Computed values

| Formula | Functional | Remark | ΔE_dim per dimer, negative when the dimer is bound [eV] |
|---|---|---|---|
| gaseous InF(CH3)2 | RPBE//r²SCAN+rVV10 | only r2SCAN+rVV10 has a lab check's verdict | -1.38 |